{"formula": "CoB", "sg": "Pnma", "xc": "PBE", "remark": "doubtful", "density of states within about 0.2 eV of the Fermi level [states/eV per atom]": 0.195}
{"formula": "orthorhombic Ni₂CoMn", "sg": "No. 47", "case": "-0.8% (001) biaxial strain", "xc": "LDA", "remark": "not the ground state", "density of states within about 0.2 eV of the Fermi level [states/eV per atom]": 1.682, "mean Fermi velocity [10⁵ m/s]": 1.752, "spin polarisation near the Fermi level [%]": -0.07, "largest spin moment on one atom [μB]": 1.300}
{"formula": "orthorhombic Al₃CuCoRu", "sg": "No. 38", "case": "uniaxial strain ∥ [100]: +2.4%", "xc": "AM05", "density of states within about 0.2 eV of the Fermi level [states/eV per atom]": 0.500, "spin polarisation near the Fermi level [%]": -15.30, "largest spin moment on one atom [μB]": 0.390}
{"formula": "monoclinic VZr₂HfN₄", "sg": "No. 12", "xc": "SCAN", "density of states within about 0.2 eV of the Fermi level [states/eV per atom]": 0.202, "spin polarisation near the Fermi level [%]": -40.18, "largest spin moment on one atom [μB]": 1.989}
{"formula": "Fe2PdNi", "sg": "P4/mmm", "case": "+3% biaxial strain in the (001) plane", "xc": "revTPSS", "density of states within about 0.2 eV of the Fermi level [states/eV per atom]": 0.668, "mean Fermi velocity [10⁵ m/s]": 4.591, "spin polarisation near the Fermi level [%]": -56.07, "largest spin moment on one atom [μB]": 2.843}
{"formula": "Ag2NiSn", "sg": "Pm", "case": "+3.6% biaxial strain in the (001) plane", "xc": "PBE", "density of states within about 0.2 eV of the Fermi level [states/eV per atom]": 0.405, "energy relative to the unstrained cell [meV/atom]": 13.29, "mean in-plane stress, positive in tension [GPa]": 3.048}
{"formula": "monoclinic SnZrSe₄", "sg": "No. 10", "case": "at the lattice parameters of ZrSnS₄", "xc": "PBE+D3(BJ)", "density of states within about 0.2 eV of the Fermi level [states/eV per atom]": 0.211}
{"formula": "TiTaRe2", "sg": "Pmmm", "case": "-1% biaxial strain in the (010) plane", "xc": "r²SCAN", "density of states within about 0.2 eV of the Fermi level [states/eV per atom]": 0.451, "mean Fermi velocity [10⁵ m/s]": 6.448}
{"formula": "Pd4Au3Ag", "sg": "C2/m", "case": "+3% biaxial strain in the (100) plane", "xc": "LDA", "density of states within about 0.2 eV of the Fermi level [states/eV per atom]": 0.628}
{"formula": "tetragonal BiCuOTe", "sg": "No. 129", "case": "+1% (100) biaxial strain", "xc": "r²SCAN", "remark": "doubtful", "density of states within about 0.2 eV of the Fermi level [states/eV per atom]": 0.051}
{"formula": "cubic Cd₃Pd", "sg": "No. 221", "xc": "PBE", "remark": "doubtful", "density of states within about 0.2 eV of the Fermi level [states/eV per atom]": 0.324}
{"formula": "orthorhombic PtSi", "case": "-2.25% biaxial strain in (010), no Poisson relaxation", "xc": "r²SCAN", "density of states within about 0.2 eV of the Fermi level [states/eV per atom]": 0.206, "energy relative to the unstrained cell [meV/atom]": 21.56, "mean in-plane stress, positive in tension [GPa]": -10.84}
{"formula": "hcp Ir", "sg": "No. 194", "case": "+1.5% (112̄0) biaxial strain", "xc": "WC", "density of states within about 0.2 eV of the Fermi level [states/eV per atom]": 1.245}
{"formula": "trigonal Al₆CoRu₃", "sg": "No. 156", "case": "uniaxial strain ∥ [11̄00]: +1%", "xc": "PBE", "density of states within about 0.2 eV of the Fermi level [states/eV per atom]": 0.512}
{"formula": "cubic Ga₂PtLi", "sg": "No. 225", "xc": "LDA", "density of states within about 0.2 eV of the Fermi level [states/eV per atom]": 0.224, "mean Fermi velocity [10⁵ m/s]": 10.79}
{"formula": "tetragonal AuCoErB₂", "sg": "No. 119", "case": "at the lattice parameters of ErCoCuB₂", "xc": "PBEsol", "density of states within about 0.2 eV of the Fermi level [states/eV per atom]": 1.579, "spin polarisation near the Fermi level [%]": -65.33, "largest spin moment on one atom [μB]": 2.630}
{"formula": "Mo3Fe3Ga2", "sg": "R-3m", "xc": "PBE", "density of states within about 0.2 eV of the Fermi level [states/eV per atom]": 0.706, "spin polarisation near the Fermi level [%]": 18.65, "largest spin moment on one atom [μB]": 2.105}
{"formula": "orthorhombic SnInAg₂", "sg": "No. 65", "case": "+2% (010) biaxial strain", "xc": "PW91", "remark": "doubtful", "density of states within about 0.2 eV of the Fermi level [states/eV per atom]": 0.362}
{"formula": "tetragonal AuLiSb", "sg": "No. 129", "xc": "LDA", "density of states within about 0.2 eV of the Fermi level [states/eV per atom]": 0.496}
{"formula": "trigonal SiAs₂CSe₅", "sg": "No. 156", "case": "at the lattice parameters of GeAs₂CSe₅", "xc": "rev-vdW-DF2", "remark": "doubtful", "density of states within about 0.2 eV of the Fermi level [states/eV per atom]": 0.278}
{"formula": "CsCl-type AlRu", "xc": "PBE", "density of states within about 0.2 eV of the Fermi level [states/eV per atom]": 0.805, "mean Fermi velocity [10⁵ m/s]": 5.485, "Drude plasma energy (mean over directions) [eV]": 7.684, "resistivity times mean free path, ρλ (mean over directions) [10⁻¹⁶ Ω m²]": 5.623}
{"formula": "trigonal TiZrHfSe₆", "sg": "No. 156", "xc": "PBEsol", "remark": "doubtful", "density of states within about 0.2 eV of the Fermi level [states/eV per atom]": 0.468}
{"formula": "tetragonal SnGaMnCr₃", "sg": "No. 99", "xc": "PBEsol", "density of states within about 0.2 eV of the Fermi level [states/eV per atom]": 0.858}
{"formula": "GaS", "sg": "P63/mmc", "case": "started as NiAs type", "xc": "PBE", "density of states within about 0.2 eV of the Fermi level [states/eV per atom]": 0.284, "mean Fermi velocity [10⁵ m/s]": 8.331}